crystal	space group	system	method	remark	result
Cd5TeSe4	P3m1	interstitial P	r2SCAN+rVV10	-	binding energy of one added P atom -2.27 eV; volume that one added P atom takes up 14.6 Å³; change of the cell's net moment with one P atom added 1 μB
Sc3Ru2Zn	P4/mmm	P interstitial (P(i))	DFT-r2SCAN	-	binding energy of one added P atom -0.27 eV; volume that one added P atom takes up 22.4 Å³; change of the cell's net moment with one P atom added 0.00 μB
Hf5Si4	P41212	P interstitial (P(i))	DFT-r2SCAN	-	binding energy of one added P atom -0.59 eV; volume that one added P atom takes up 16.9 Å³; change of the cell's net moment with one P atom added 0.00 μB
Gd3AlO6	Cmc21	P interstitial (P(i))	DFT-r2SCAN	-	binding energy of one added P atom -4.92 eV; volume that one added P atom takes up 21.4 Å³; change of the cell's net moment with one P atom added -1 μB
Sc3Sb2Te	Immm	P interstitial (P(i))	r2SCAN+rVV10	-	binding energy of one added P atom -1.78 eV; volume that one added P atom takes up 26.3 Å³; change of the cell's net moment with one P atom added 0.00 μB
Hf2AuN	P63/mmc	P interstitial (P(i))	DFT-r2SCAN	-	binding energy of one added P atom 0.89 eV; volume that one added P atom takes up 8.0 Å³; change of the cell's net moment with one P atom added 0.00 μB
Co3S4	Fd-3m	interstitial P	DFT-r2SCAN	with one Co atom pushed out of its site, may include the filling of a band	binding energy of one added P atom -1.53 eV
Zr6ON	R32	P interstitial (P(i))	DFT-r2SCAN	-	binding energy of one added P atom 1.83 eV; volume that one added P atom takes up 15.3 Å³; change of the cell's net moment with one P atom added 0.00 μB
chernovite-(Y) (yttrium arsenate)	-	P interstitial (P(i))	DFT-r2SCAN	with the framework broken	binding energy of one added P atom -2.44 eV
V12Al3C8	P63/mcm	interstitial P	DFT-r2SCAN	-	binding energy of one added P atom -2.21 eV; volume that one added P atom takes up 13.1 Å³; change of the cell's net moment with one P atom added 0.00 μB
Ti2V3C4	C2/m	P interstitial (P(i))	DFT-r2SCAN	-	binding energy of one added P atom -1.00 eV; volume that one added P atom takes up 14.5 Å³; change of the cell's net moment with one P atom added 0.00 μB
Ba2FeUO6	Fm-3m	P interstitial (P(i))	r2SCAN+U	-	binding energy of one added P atom -2.10 eV; volume that one added P atom takes up 49.5 Å³; change of the cell's net moment with one P atom added -3 μB